Computed values

Compound & Symmetry & System & Theory & Volume [Å3/atom] \\
\hline
Ca$_2$H$_2$ClBr & P4mm & (001) in-plane biaxial strain of -3% & PET-MAD-S 1.6+D3(BJ) (machine-learned potential) & 18 \\
TiWN & P31m & +1.2% biaxial strain in the (0001) plane & PBE & 12 \\